Compound, Space group, Theory, HSE06 band gap including spin-orbit coupling [eV], Valence-band-edge spin splitting calculated with HSE06 [meV], HSE06 spin splitting at the conduction band minimum [meV], Rashba spin-orbit coupling parameter at the bottom of the conduction band in HSE06 [eV Å], Fraction of the CBM spin texture along a single axis (HSE06) [%], Overall proportion of CBM spin polarization along one axis from HSE06 [%]
SrCa2Hf2O7, Cmc21, HSE06 with spin-orbit coupling, 5.96, 13, 62, 0.43, 100, 100
Ca3Hf2O7, Cmc21, HSE06 with spin-orbit coupling, 6.14, 3, 24, 0.24, 100, 100